DFT results

When YCo5P3 (Pnma) is calculated with r²SCAN, the single-crystal elastic constant C44 is 122 GPa, the single-crystal elastic constant C55 is 115 GPa and the single-crystal elastic constant C66 is 132 GPa.
When SrCaBiCmO6 (P-1) is calculated with r²SCAN, the occupation number n_5f per Cm atom is 7.1, the ε_5f − E_VBM (Cm, occupied states) is -0.92 eV, the n(O 2p) per atom summed over filled states is 5.0 and the centre of gravity of the occupied O 2p states with respect to the top of the valence band is -2.56 eV.
When Tl2CeCl6 (P2_1/c) is calculated with r²SCAN+rVV10, the mean Bader charge on thallium atoms is 0.78 e, the mean Bader charge on cerium atoms is 2.18 e and the mean Bader charge on chlorine atoms is -0.62 e.
We ran HSE06 on SnSbBS4 (P2_1) and found that its computed direct gap Eg^dir is 2.39 eV, its bandgap calculated with spin–orbit coupling (SOC) is 2.18 eV and its computed smallest same-k valence-to-conduction gap with SOC is 2.37 eV.
We ran r²SCAN on KTcF8 (P4/nmm) and found that its m*_DOS (electrons) is 15 m0, its effective conduction band density of states (300 K) is 1.4e+21 cm^-3, its CB1–CB2 separation is 0.00 eV, its effective mass of a hole (m*h) is 17 m0, its valence-band density-of-states effective mass is 14 m0 and its valence-band effective DOS at 300 K is 1.3e+21 cm^-3.
We ran r²SCAN+rVV10 shifted to the HSE06 gap on ordered Sb2Se2.625S0.375 (P-1) and found that its refractive index at 589 nm normal to the ab plane is 4.25, its n(589 nm) at 34° from the b axis is 5.31 and its refractive index at 589 nm for light polarized at 55° to a is 5.76.
When CsGa(SeO4)2 (C2/m) is calculated with r²SCAN shifted to the HSE06 gap, the threshold energy for direct absorption of 1 per micrometer is 5.55 eV, the computed offset of the absorption onset above the band gap is 0.47 eV, the threshold energy for direct absorption of 10 per micrometer is 6.43 eV, the optical absorption coefficient for vertical transitions at a wavelength of 589 nm is 0.00 per μm and the theoretical maximum power conversion efficiency of a 0.5 μm thick solar cell from direct absorption is 0.0 %.
We ran r²SCAN on K3CaIr2O9 (P63/mmc) and found that its mean Bader charge on potassium atoms is 0.88 e, its mean Bader charge on calcium atoms is 1.61 e, its mean Bader charge on iridium atoms is 2.31 e and its mean Bader charge on oxygen atoms is -0.98 e.
When Ba2(OH)2ICl (P3m1) is calculated with r²SCAN, the iodine electric field gradient (Vzz) is 10.7 ×10²¹ V/m², the (Vxx − Vyy)/Vzz at the I site is 0.00, the unsigned quadrupole coupling constant (QCC) of I is 177 MHz, the highest I NQR frequency is 53.2 MHz, the chlorine electric field gradient (Vzz) is 0.73 ×10²¹ V/m² and the (Vxx − Vyy)/Vzz at the Cl site is 0.00.
When Fr4Sb2Se5 (Cm) is calculated with r²SCAN+rVV10, the closest Sb–Se contact distance is 2.53 Å and the closest Fr–Se contact distance is 3.57 Å.
We ran r²SCAN on TiGeSi (C2/c) and found that its ρλ along the worst axis is 14.6 ×10⁻¹⁶ Ω m².
We ran r²SCAN+rVV10 on BaSnOS (Pbcm) and found that its rate of change of the band gap with pressure is -72.6 meV/GPa, its computed V(dE_g/dV) is 2.06 eV, its computed logarithmic volume derivative of the minimum direct bandgap is 2.22 eV and its modulus of hydrostatic compression is 28.4 GPa.
We ran r²SCAN on Cr2MnAl (Immm) and found that its unscreened free-carrier plasma energy ħω_p is 2.58 eV, its smallest principal value of unscreened ħω_p is 2.26 eV, its lowest plasmon energy is 16.26 eV, its solar absorptance of an opaque sample is 49 %, its luminous transmittance T_lum for a 10 nm thin film is 24 % and its width of the photon-energy range with hyperbolic dispersion is 0.00 eV.
We ran r²SCAN on YScMgZn (P4mm) and found that its compression modulus is 57 GPa.
We ran r²SCAN+rVV10 on C19H6F6O6 (P2_1) and found that its average Bader volume per C atom is 8.2 Å³, its average Bader volume per H atom is 5.9 Å³, its average Bader volume per O atom is 18.3 Å³ and its average Bader volume per F atom is 14.0 Å³.
When LaPtF7 (P21/c) is calculated with r²SCAN shifted to the HSE06 gap, the long-wavelength refractive index is 1.61, the electronic part of the relative permittivity (εel) is 2.58, the refractive index at a wavelength of 589 nm is 1.62, the long-wavelength birefringence is 0.016, the Δn(589 nm) is 0.017 and the Vd is 48.